Compound; Space group; Functional; ΔHf [eV atom⁻¹]
Ba3Nb16O23; Cmmm; r²SCAN; -2.63